Calculated properties

At the HSE06@PBE level, In<sub>6</sub>Ga<sub>6</sub>TeS<sub>2</sub>Se<sub>9</sub> (#157) shows a calculated bandgap energy of 1.24 eV.
At the DFT-r2SCAN level, HfGe4SiN8 (R3m) (+0.8% biaxial strain in the (10-10) plane) shows a calculated bandgap energy of 2.22 eV.
According to DFT-HSE06, cubic SrTiO<sub>3</sub> has a calculated bandgap energy of 3.20 eV. In the lab, it shows a band gap of 3.2 eV (bulk).
According to DFT-PBEsol, Fe<sub>3</sub>CoMn<sub>3</sub> (#8) (biaxially strained by +0.5% in the (100) plane) (remark: doubtful) has a calculated bandgap energy of 0.00 eV.
According to GW (G0W0 from PBE), cubic BaZrO<sub>3</sub> (biaxially strained by +1.2% in the (110) plane) has a calculated bandgap energy of 4.43 eV. When unstrained BaZrO3 (cubic perovskite, Pm-3m) is measured, the band gap is 5.3 eV.
According to rev-vdW-DF2, GeBi<sub>2</sub>Sb<sub>2</sub>Te<sub>7</sub> (#156) (biaxially strained by +0.5% in the (0001) plane) has a calculated bandgap energy of 0.23 eV.
According to DFT-PBE, a 2D sheet of ZrSSe has a calculated bandgap energy of 0.63 eV.
At the MS2 level, tetragonal Ruddlesden-Popper Sr<sub>3</sub>Hf<sub>2</sub>O<sub>7</sub> (2.5 GPa) shows a calculated bandgap energy of 3.87 eV.
At the DFT-PBE level, MnFe<sub>2</sub>Ni<sub>9</sub> (#123) (biaxially strained by +1% in the (001) plane) shows a calculated bandgap energy of 0.00 eV.
According to DFT-PBEsol, InB<sub>2</sub>P<sub>3</sub> (#156) has a calculated bandgap energy of 0.00 eV.
According to DFT-PBE, SrPbTi2O6 (P4/mmm) (-1% biaxial strain in the (001) plane) has a calculated bandgap energy of 1.90 eV. Experiment gives Pb0.5Sr0.5TiO3 (alloy) an optical gap of 3.55 eV (film).
According to mBJ, ordered RbAuI<sub>2.5</sub>Cl<sub>0.5</sub> (#8) (biaxially strained by -2% in the (100) plane) has a calculated bandgap energy of 0.45 eV.
According to GW (G0W0 from PBE), Ca2NCl (P-3m1) has a calculated bandgap energy of 3.26 eV.
At the DFT-PBEsol level, HfMoN<sub>2</sub> (#164) (biaxially strained by -1.5% in the (0001) plane) shows a calculated bandgap energy of 0.00 eV.
According to PBE0@PBE, W3MoO12 (Amm2) has a calculated bandgap energy of 2.60 eV.
At the GW (G0W0 from PBE) level, alpha-LiAlO2 (R-3m) shows a calculated bandgap energy of 9.27 eV.
According to DFT (LDA), GaS (P-6m2) (+3% biaxial strain in the (0001) plane) has a calculated bandgap energy of 0.78 eV. In the lab, unstrained GaS (P63/mmc) shows a band gap of 2.4 eV (approximate).
At the PBE+D4 level, As<sub>2</sub>S<sub>3</sub> (#12) (same cell size and shape as As<sub>2</sub>Se<sub>3</sub>) shows a calculated bandgap energy of 0.62 eV. As measured, unstrained As2S3 (amorphous, glass) has a band gap of 2.4 eV (approximate value).
According to DFT (LDA), PtNi<sub>3</sub>Al<sub>4</sub> (#146) has a calculated bandgap energy of 0.00 eV.
According to DFT-PBEsol, ordered Ba<sub>0.5</sub>Sr<sub>0.5</sub>TiO<sub>3</sub> (#44) has a calculated bandgap energy of 1.96 eV. Measurements on Ba0.5Sr0.5TiO3 (alloy, Pm-3m) find an optical gap of 3.05 eV (film, spin-coated at 5500 rpm on Si, annealed at 850 C, Tauc plot from reflectance).
According to PBE+D3, CsPbI<sub>3</sub> (#140) (+3.6% strain along the [100] axis, no transverse cell relaxation) has a calculated bandgap energy of 1.52 eV.
At the revTPSS level, CsGeClI<sub>2</sub> (#47) shows a calculated bandgap energy of 1.79 eV.
At the RPBE level, Mg<sub>2</sub>ZnPb<sub>2</sub> (#13) shows a calculated bandgap energy of 0.00 eV.
According to vdW-DF-C09, Mo<sub>2</sub>Fe (#69) (+2% [001] uniaxial strain) has a calculated bandgap energy of 0.00 eV.
According to DFT-r2SCAN, Cu<sub>2</sub>PdSn (#11) has a calculated bandgap energy of 0.00 eV.
At the r2SCAN+rVV10 level, 1T-RhTe<sub>2</sub> (#164) (biaxially strained by +1.2% in the (0001) plane) shows a calculated bandgap energy of 0.00 eV. In the lab, unstrained RhTe2 (pyrite type, Pa-3) shows a band gap of 0 eV (a metal, no gap).
At the SCAN level, a 2D sheet of ordered Sn<sub>0.5</sub>Ge<sub>0.5</sub>Sb<sub>2</sub>Te<sub>4</sub> (biaxial in-plane strain ε = +2%) shows a calculated bandgap energy of 0.37 eV.
At the PBE0@PBE level, ZnGeO<sub>3</sub> (#72) (same cell size and shape as ZnSiO<sub>3</sub>) shows a calculated bandgap energy of 5.06 eV.
At the AM05 level, rock-salt TlCl (Fm-3m) shows a calculated bandgap energy of 2.22 eV. As measured, TlCl (CsCl structure, Pm-3m) has a band gap of 3.25 eV (4.2 K, indirect, X6+ to R6-).
At the PBE0@PBE level, Sn5MgO6 (P4mm) (-0.8% biaxial strain in the (001) plane) shows a calculated bandgap energy of 1.38 eV.
According to DFT-PBE, Rb<sub>2</sub>PtC<sub>2</sub> (#164) has a calculated bandgap energy of 1.07 eV.
At the DFT-PBEsol level, TaPtGe (#129) (4 GPa) shows a calculated bandgap energy of 0.00 eV.